DFT results

With r2SCAN, we obtain for a (10-11) film of AuAg4 (about 10 Å thick ({733} on the underlying cubic axes)) a calculated E_gap of 0.00 eV.